Crystal  Space group  System  Theory  Remark  Conduction-band effective mass [m_e]  experiment
InAl2PAs2  P3m1  on the lattice of GaAl2PAs2  PBEsol+D3(BJ)  -  0.32  -
cubic boron arsenide  -  uniaxial strain ε = +4.5% along [111]  DFT (PBEsol)  -  0.32  -
GaAlSb2  I-42d  -  r2SCAN+rVV10  -  0.15  -
silicon carbide  P3m1  at a pressure of 7.5 GPa  DFT (PBEsol)  -  0.34  SiC (α, wurtzite, P63mc) at ambient pressure: electron mass 0.6 m_e
CaMg2As2  P-3m1  -  DFT (PBE)  -  0.37  -
rock salt barium telluride  -  -  mBJ  -  0.43  -
YAlN2  P3m1  -  DFT (PBE)  -  0.24  -
NaNbS2  P63/mmc  ε = -1.5% along [0001], all other strain components zero  r2SCAN meta-GGA  -  0.57  -
Cd3S2Se  I-4m2  -  PBEsol+D3(BJ)  -  0.09  -
SrCP2  R-3m  -  r2SCAN meta-GGA  -  0.31  -
K2Mg2SbP  Imma  -  rev-vdW-DF2  -  0.15  -
c-boron nitride  -  at a pressure of 6 GPa  PBE+D3  -  0.38  -
Cd2SSe  P-4m2  (001) biaxial strain, ε = -2.4%  WC  -  0.07  -
antifluorite potassium selenide  -  -  DFT (PBEsol)  -  0.32  -
cubic perovskite CsHgF3  Pm-3m  at 2.5 GPa  DFT (PBE)  -  0.34  -
KInTe2  I4/mcm  lattice parameters set to TlInTe2 values  r2SCAN+rVV10  -  0.25  -
zinc blende gallium phosphide  -  at a pressure of 1 GPa  PBE+D3  doubtful  0.32  GaP (zincblende, F-43m) at ambient pressure: electron mass 0.35 m_e
clausthalite (lead selenide)  -  +2.25% (001) biaxial strain, out-of-plane dimension fixed  r2SCAN meta-GGA  -  0.16  unstrained PbSe (Fm-3m): electron mass 0.07 m_e (300 K)
cubic rubidium telluride  -  -  PBEsol+D3  -  0.28  -
Rb4ICl3  Pm-3m  -  DFT (PBEsol)  -  0.40  -
InAlN2  R-3m  -  DFT (PBEsol)  doubtful  0.33  -
rutile tin dioxide  -  (001) biaxial strain, ε = -2.4%  r2SCAN meta-GGA  -  0.22  unstrained SnO2 (P42/mnm): electron mass 0.3 m_e (density-of-states)
Al3PN2  Cmc21  -  DFT (PBEsol)  -  0.38  -
cubic perovskite potassium magnesium fluoride  -  at a pressure of 6 GPa  r2SCAN meta-GGA  -  0.51  -
GeSi3  P3m1  -  DFT (PBE)  -  0.29  -
magnesium phosphide  P-3m1  -  AM05  -  0.33  -
B2AsSb  R3m  ε = +3% along [0001], all other strain components zero  r2SCAN meta-GGA  -  0.30  -
diamond (carbon)  -  (001) biaxial strain, ε = -0.8%  WC  -  0.39  unstrained C (diamond, Fd-3m): electron mass 0.386 m_e (single crystal, conductivity, time-resolved cyclotron resonance)
hexagonal Li3P  P63/mmc  +1% biaxial strain in the (11-20) plane  DFT (PBE)  -  0.30  -
cesium dichloroiodide  R-3m  -  TPSS  -  1.08  -
calcium fluoride  Fm-3m  +2% (111) biaxial strain, out-of-plane dimension fixed  PBE+D3  -  0.55  -
zinc-blende CdS  F-43m  +2.4% biaxial strain in the (001) plane, other dimensions held  DFT (PBEsol)  -  0.10  unstrained CdS (P63mc): electron mass 0.2 m_e (300 K)